Calculated properties

## V2Se in P4/nmm, I substituting for Se, 1 in 8
r2SCAN+D3(BJ) results
lattice parameter along the a axis: 3.142 angstrom
cell length c: 9.760 angstrom
mean dopant–neighbour distance over the 5 closest atoms: 2.789 angstrom
ΔV/V (per-atom volumes): 3.807 %

## La6NiSn2 in No. 225
DFT (r2SCAN) results
lattice parameter along the a axis: 10.38 angstrom

## (001) rock-salt strontium polonide surface, 16.9 Å film
r2SCAN+SOC results
E_surf: 0.3 J m⁻²

## Ag4BiSb in No. 216, neutral nitrogen at an interstitial site (N_i), 24-atom cell, from the pure elements
PET-OMAD-S (machine-learned potential) results
formation energy E_f: 2.3 eV

## hP12-tungsten diboride, tungsten-site lithium (Li_W), 1 in 16
hybrid DFT (HSE06) results
remark: doubtful: it includes the strain energy of another functional's geometry
ΔE_sub: 0.5 eV

## Sc2Ru6B in Fm-3m
SOGGA results
volume: 14 A^3/atom

## TaW2 in No. 11
r2SCAN+rVV10 results
theoretical energy band gap: 0.0 eV

## Co2Ni2InSb in No. 187, neutral nickel vacancy (V_Ni) (next to 6 Co, 3 In and 2 Sb), 36-atom cell, from the pure elements
DFT (PBEsol) results
remark: not the ground state
formation energy E_f: -0.5 eV

## PdGeSe4 in No. 10, 2D sheet, 2 layers
DFT (LDA) results
ionization energy: 5.6 eV

## Si7C4Ge3 in No. 1
DFT (r2SCAN) results
DOS near E_F (about ±0.4 eV): 0.131 states/eV per atom

## Ta2NbW6Al3 in Immm
DFT (PBEsol) results
volume: 16 A^3/atom

## CaNbO4 in No. 2
DFT (r2SCAN) results
lattice parameter along the a axis: 5.294 angstrom
cell parameter along the b axis: 5.419 angstrom
cell length c: 6.419 angstrom
theoretical density: 3.849 g cm⁻³
average distance from each atom to its closest neighbor: 1.889 angstrom
shortest interatomic distance d_min: 1.439 angstrom